DFT results

hybrid DFT (HSE06) predicts that an O vacancy with 2 Al in place of 2 Hf beside it near the interface of amorphous HfO2 on amorphous In2O3 (2.0 Å into the amorphous HfO2 from interface 1) (remark: one site in one model; a metastable level; the defect moves or rebonds away from this site; includes a wider rearrangement of the stack; involves a charge at which the stack's own anions bond to each other; this method missed its lab check) has a (+2/+1) charge transition level above the a-In2O3 VBM of 1.79 eV.